Simulation summary

amorphous SiO2 with 4.1 OH per nm², reaction O-H* + Ru(EtCp)2 → O-Ru(EtCp)* + EtCpH (Ru(EtCp)2 = bis(ethylcyclopentadienyl)ruthenium) at a full inhibitor layer of benzotriazole (bound by benzotriazole + OH* → C6H4N3* + H2O; 2.1 per nm²), less one molecule per cell,, 1.45 nm² cell, gas at 10 Pa / transition-state theory on rev-vdW-DF2//r²SCAN+rVV10 (remark: not checked against measurements; one patch of a glass that a learned potential made; the reference layer relaxed to a lower form; the slab has a lower form; with estimated vibrations) / log10 of the rate constant of desorption of the gaseous product in s⁻¹ (250 °C): 5.3 / log10 of the reaction probability per collision (250 °C): -14.4
fully H-covered 4H-SiC(0001) with one adatom on each top Si site, reaction Si-H* + Ru(tmm)(CO)3 → Si-Ru(CO)3(tmm·H)* (Ru(tmm)(CO)3 = tricarbonyl(trimethylenemethane)ruthenium), 0.98 nm² cell / r²SCAN+rVV10 (remark: on the hexagonally stacked one of this polytype's two terraces) / length of the new H-C bond in the product: 1.09 Å / length of the new Ru-Si bond in the product: 2.70 Å
bare W(110) surface, tris(tert-butoxy)(hydroxy)silane adsorbed on a full inhibitor layer of aniline (bound by aniline → C6H6N* + ½ H2; 2.7 per nm²), less one molecule per cell,, 1.48 nm² cell / transition-state theory on rev-vdW-DF2//r²SCAN+rVV10 (remark: not checked against measurements; with estimated vibrations) / Arrhenius activation energy of molecular desorption (250 °C): 1.22 eV / log10 of the rate constant of molecular desorption in s⁻¹ (150 °C): 5.1 / log10 of the rate constant of molecular desorption in s⁻¹ (250 °C): 7.9 / log10 of the rate constant of molecular desorption in s⁻¹ (350 °C): 9.7
ZnO(0001) (wurtzite, hydroxylated, bridging OH 5.6/nm²), reaction O-[C3H9Si]* + Hf(NMe2)4 → O-Hf(NMe2)3* + [C3H9Si]NMe2 (Hf(NMe2)4 = tetrakis(dimethylamido)hafnium) at a full inhibitor layer of (dimethylamino)trimethylsilane (bound by SiMe3(NMe2) + H* → SiC3H9* + C2H7N; 2.8 per nm²), 1.44 nm² cell, gas at 10 Pa / transition-state theory on HSE06-D3(BJ)//r²SCAN+rVV10 (remark: not checked against measurements; a higher saddle may lie on the way; from a constrained structure, not a true saddle; the polar slab has an unscreened field; with estimated vibrations) / log10 of the rate constant of the reaction from the adsorbed state in s⁻¹ (250 °C): -22.0
bare amorphous Al₂O₃ substrate, (1-ethyl-1,4-cyclohexadiene)(ethylbenzene)ruthenium adsorbed, 1.11 nm² cell / transition-state theory on optB88-vdW//r²SCAN+rVV10 (remark: not checked against measurements; crowded by its periodic images; includes a rearrangement of the surface; one patch of a glass that a learned potential made) / Arrhenius activation energy of molecular desorption (250 °C): 1.94 eV / log10 of the rate constant of molecular desorption in s⁻¹ (150 °C): -4.2 / log10 of the rate constant of molecular desorption in s⁻¹ (250 °C): 0.2 / log10 of the rate constant of molecular desorption in s⁻¹ (350 °C): 3.2 / log10 of the rate constant of molecular desorption in s⁻¹ (450 °C): 5.4
bare Cu(111) surface versus a methylated amorphous SiO₂ surface used to model SiOCH, with 2.8 Si-CH₃ and 1.4 OH per nm², initial uptake of bis(acetylacetonato)dicarbonylruthenium with no inhibitor, precursor at 10 Pa / transition-state theory on r²SCAN+rVV10 (no better than guessing on published processes) (remark: this method missed its lab check on sticking probabilities; first steps on ideal surfaces, not a film's selectivity; one patch of a glass that a learned potential made; the slab may have a lower form; this approach missed its lab check on selectivity; uptake on Cu(111) may be too high) / log10 of the uptake rate on Cu(111) over that on SiOCH (250 °C): 10.6 / log10 of the uptake rate on Cu(111) over that on SiOCH (350 °C): 9.0
bare Ru(0001) surface, reaction HfCp(NMe2)3 → C11H22HfN3* + H* (by C-H scission; HfCp(NMe2)3 = (cyclopentadienyl)tris(dimethylamido)hafnium) at a full inhibitor layer of benzenethiol (bound by PhSH → C6H5S* + ½ H2; 1.9 per nm²), 1.57 nm² cell, gas at 10 Pa / transition-state theory on r²SCAN+rVV10 (remark: not checked against measurements; the inhibitors move aside, over an unknown barrier; with estimated vibrations) / Arrhenius activation energy of the reaction from the adsorbed state (250 °C): 1.03 eV / log10 of the prefactor of the reaction from the adsorbed state in s⁻¹ (250 °C): 8.4 / log10 of the rate constant of the reaction from the adsorbed state in s⁻¹ (250 °C): -1.5 / log10 of the reverse rate constant in s⁻¹ (250 °C): 6.5 / log10 of the reaction probability per collision (250 °C): -12.9
bare Cu(111) surface, reaction HfCp(NMe2)3 → C11H22HfN3* + H* (by C-H scission; HfCp(NMe2)3 = (cyclopentadienyl)tris(dimethylamido)hafnium) at a full inhibitor layer of thiophene (bound by thiophene → C4H3S* + ½ H2; 4.7 per nm²), 1.48 nm² cell, gas at 10 Pa / transition-state theory on optB88-vdW//r²SCAN+rVV10 (remark: not checked against measurements; a product has no bond to the surface, and might desorb; assumes that the H is carried off; with estimated vibrations) / log10 of the net rate per site in s⁻¹, ignoring competing reactions (150 °C): -15.8 / log10 of the net rate per site in s⁻¹, ignoring competing reactions (250 °C): -13.3 / log10 of the net rate per site in s⁻¹, ignoring competing reactions (350 °C): -11.5